First-principles data

Sc3Ni4Ge2Si2 [Immm]; OFR2 (remark: doubtful: it includes the strain energy of another functional's geometry); formation energy -0.8 eV per atom
monoclinic Al$_9$TaTi$_2$ [C2/m, No. 12]; hybrid DFT (HSE06) (remark: doubtful: it includes the strain energy of another functional's geometry); formation energy -0.4 eV per atom
Pt4Ag [R-3m]; hybrid DFT (HSE06) (remark: doubtful: it includes the strain energy of another functional's geometry); formation energy 0.0 eV per atom
MgTiNi2Sb2 [I-42d]; hybrid DFT (HSE06); formation energy -0.7 eV per atom
tetragonal CuSiP$_2$ [I$\bar{4}$2d, No. 122]; WC (remark: doubtful: it includes the strain energy of another functional's geometry); formation energy -0.1 eV per atom
orthorhombic AlCo$_2$Zr$_2$ [Immm, No. 71]; SevenNet-l3i5 (machine-learned potential); formation energy -0.5 eV per atom
orthorhombic RuHfSi [Pnma, No. 62]; r2SCAN+D3(BJ)-ATM; formation energy -1.0 eV per atom
triclinic SnTiZr$_2$S$_2$Se$_6$ [P1, No. 1]; optPBE-vdW (remark: doubtful: it includes the strain energy of another functional's geometry); formation energy -1.1 eV per atom
trigonal strontium zinc tantalate (Sr$_3$ZnTa$_2$O$_9$) [P$\bar{3}$m1, No. 164]; SCAN+rVV10 (remark: doubtful: it includes the strain energy of another functional's geometry); formation energy -3.2 eV per atom
orthorhombic Au$_4$K$_2$AsPSe$_8$ [P222, No. 16]; DFT-PBEsol; formation energy -0.3 eV per atom
orthorhombic ZnAl$_2$Ga$_2$RuSc$_3$ [Amm2, No. 38]; vdW-DF; formation energy -0.6 eV per atom
tetragonal ordered Mg$_{2.5}$Zn$_{0.5}$Ag$_2$ [P4/mmm, No. 123]; PET-OMat-S (machine-learned potential); formation energy -0.2 eV per atom
Cs3KSc4Te8 [Imm2]; BLYP (remark: doubtful: it includes the strain energy of another functional's geometry); formation energy -1.4 eV per atom
orthorhombic TiNi$_6$Si$_2$Ge$_2$ [Amm2, No. 38]; DFT (r2SCAN); formation energy -0.5 eV per atom
CdZnSiGeAs4 [I-4]; SCAN (remark: doubtful: it includes the strain energy of another functional's geometry); formation energy -0.2 eV per atom
tetragonal Zn$_3$LaCa$_2$ [P4/mmm, No. 123]; DFT (r2SCAN); formation energy -0.3 eV per atom
Ga4AlAs5 [Cm]; MACE-MPA-0 (machine-learned potential); formation energy -0.4 eV per atom
monoclinic MnLi$_2$TeO$_6$ [C2, No. 5]; OFR2 (remark: doubtful: it includes the strain energy of another functional's geometry); formation energy -1.7 eV per atom
tetragonal Pt$_4$Mo [I4/mmm, No. 139]; DFT-PBEsol; formation energy -0.2 eV per atom
Hf5ZrCo4 [P4/mmm]; PET-OMat-S (machine-learned potential); formation energy -0.3 eV per atom
monoclinic Al$_2$In$_5$NP$_6$ [Cm, No. 8]; hybrid DFT (HSE06) (remark: doubtful: it includes the strain energy of another functional's geometry); formation energy -0.3 eV per atom
tetragonal Bi$_2$La$_2$O$_4$IBr$_3$ [I4mm, No. 107]; rev-vdW-DF2; formation energy -2.3 eV per atom
CoNi3Pt4Se16 [P1]; hybrid DFT (HSE06) (remark: doubtful: it includes the strain energy of another functional's geometry); formation energy -0.4 eV per atom
tetragonal Al$_2$CuAsSe$_2$ [I$\bar{4}$m2, No. 119]; vdW-DF2 (remark: doubtful: it includes the strain energy of another functional's geometry); formation energy -0.7 eV per atom